Compound & Case & Functional & ΔE_sub [eV] \\
\hline
B2 CuPd & substitutional Sn impurity at the Cu site (SnCu), 1 in 16 & hybrid DFT (HSE06) & -2.5 \\